{"compound": "triclinic ZrHfSe4I4", "space_group": "P1, no. 1", "method": "vdW-DF", "remark": "doubtful: it includes the strain energy of another functional's geometry", "energy of mixing from ZrSe2I2 and HfSe2I2 in the P-1 structure [meV/atom]": 0.242}